| crystal | system | method | remark | net Bader charge of the adsorbate [e] | work function change upon adsorption, ΔΦ [eV] | wavenumber of the stiffest harmonic adsorbate mode [cm⁻¹] |
|---|---|---|---|---|---|---|
| H₂O on Ru(101̄5) with 0.6 p-cymene nm⁻² preadsorbed | 1.69 nm² cell, cymene: p-cymene | rev-vdW-DF2 | the search may have missed a lower arrangement of the layer | 0.00 | 0.02 | 3451 |
| NH₂ adsorbed on F-precovered Ir(211) with 14.6 F atoms per nm² | 1.09 nm² cell | rev-vdW-DF2 | the layer rearranges into a higher form than its reference, and a lower one may exist; the layer has a lower arrangement that the search missed | -0.01 | -0.74 | 3378 |